Computed values

Crystal, Space group, Theory, Result
RhCu3Al8, C2, MACE-MPA-0 (machine-learned potential), Hill-averaged shear modulus G_H 41.82 GPa; Hill Young's modulus E_H 112.2 GPa
InGaNSb, Pmc2₁, PET-OMAD-S (machine-learned potential), atomic volume 20.9 Å3/atom